Computed values

Task: estimate the r2SCAN+rVV10 result for a vacuum-separated ZrO<sub>2</sub> (111) slab containing 5 cation planes and constructed from the non-centrosymmetric orthorhombic structure (space group Pca2_1) ([001] polar axis, 1×2 in-plane cell, 3 F⁻ per 92 Å² cell added to the positive side, each paired with one F replacing O on the negative side) (remark: not checked against measurements).
Answer: avg. F bond length (F CN = 2, positive polar face) 2.17 Å, ⟨q<sub>Bader</sub>⟩ of F_2c at the positive polar surface -0.78 e, avg. O bond length (O CN = 2, positive polar face) 2.04 Å, ⟨q<sub>Bader</sub>⟩ of O_2c at the positive polar surface -1.28 e, avg. O bond length (O CN = 3, positive polar face) 2.19 Å and ⟨q<sub>Bader</sub>⟩ of O_3c at the positive polar surface -1.33 e

Task: estimate the r2SCAN+rVV10 result for a vacuum-separated Hf<sub>0.5</sub>Zr<sub>0.5</sub>O<sub>2</sub> (001) slab containing 6 cation planes and constructed from the non-centrosymmetric orthorhombic structure (space group Pca2_1) (polar axis: c, ordering: alternate Hf/Zr planes, positive face: F⁻ added, negative face: O → F, count on each face: 1 per 26 Å² cell) (remark: not checked against measurements).
Answer: mean bond length of fluorine with 2 cation neighbours on the negatively polarised face 2.14 Å, average Bader charge of F bonded to 2 cations at the negative polar face -0.77 e, mean bond length of oxygen with 2 cation neighbours on the negatively polarised face 1.98 Å, average Bader charge of O bonded to 2 cations at the negative polar face -1.20 e, mean bond length of oxygen with 3 cation neighbours on the negatively polarised face 2.17 Å and average Bader charge of O bonded to 3 cations at the negative polar face -1.35 e

Q: What does r2SCAN+rVV10 give for a vacuum-separated HfO<sub>2</sub> (111) slab containing 8 cation planes and constructed from the non-centrosymmetric orthorhombic structure (space group Pca2_1) (polar axis [001], F-substituted surfaces, 4 O per 45 Å² on each face exchanged for 2 F apiece) (remark: not checked against measurements)?
A: The mean bond length of F bound to 2 cations (inside the film) is 2.13 Å and the mean Bader charge of F bound to 2 cations (inside the film) is -0.78 e.